Simulation summary

## 4H-SiC (P63mc), Pt on Si's site, 4H polytype, hexagonal (h) Si site, charge -1, 3 unpaired electrons, no free-carrier scattering, 1e20 defects/cm³, averaged over directions
HSE06 (partly with r²SCAN force constants) + T-matrix and Boltzmann transport results
remark: the same calculation in r2SCAN missed its lab check on dopants that give free carriers; the defect's scattering is probably a little low; leaves out scattering by the defect's spin or reorientation; from a small supercell, whose images affect the defect strongly
phononic thermal conductivity k$_{ph}$ at 200 K: 183 W m⁻¹ K⁻¹
phononic thermal conductivity k$_{ph}$ at 400 K: 117 W m⁻¹ K⁻¹
phononic thermal conductivity k$_{ph}$ at 600 K: 87.5 W m⁻¹ K⁻¹

## wurtzite zinc oxide (P6$_{3}$mc), oxygen vacancies, neutral, 1e20 defects/cm³, averaged over directions
HSE06 (partly with r²SCAN force constants) + T-matrix and Boltzmann transport results
remark: the same calculation in r2SCAN missed its lab check; a lower structure may have been missed; this charge state may not be the stable one
phononic thermal conductivity k$_{ph}$ at 200 K: 55.7 W m⁻¹ K⁻¹
phononic thermal conductivity k$_{ph}$ at 400 K: 27.2 W m⁻¹ K⁻¹
phononic thermal conductivity k$_{ph}$ at 600 K: 17.7 W m⁻¹ K⁻¹

## diamond-cubic Ge (Fd-3m), Li on Ge's site, charge -1, 2 unpaired electrons, no free-carrier scattering, 1e20 defects/cm³
PBEsol (partly with r²SCAN force constants) + T-matrix and Boltzmann transport results
remark: the same calculation in r2SCAN missed its lab check on dopants that give free carriers; leaves out scattering by the defect's spin or reorientation; rough, as its electronic state depends on the k-points; the host's gap nearly or wholly closes in this functional; rough, as an atom is too loosely held to be harmonic
phononic thermal conductivity k$_{ph}$ at 200 K: 24.6 W m⁻¹ K⁻¹
phononic thermal conductivity k$_{ph}$ at 400 K: 15.6 W m⁻¹ K⁻¹
phononic thermal conductivity k$_{ph}$ at 600 K: 11.5 W m⁻¹ K⁻¹

## diamond cubic silicon (Fd$\bar{3}$m), substitutional carbon impurity (CSi), neutral, 1e20 defects/cm³
r²SCAN + T-matrix and Boltzmann transport results
remark: this method missed its lab check
phononic thermal conductivity k$_{ph}$ at 200 K: 200 W m⁻¹ K⁻¹
phononic thermal conductivity k$_{ph}$ at 400 K: 87.7 W m⁻¹ K⁻¹
phononic thermal conductivity k$_{ph}$ at 600 K: 57.1 W m⁻¹ K⁻¹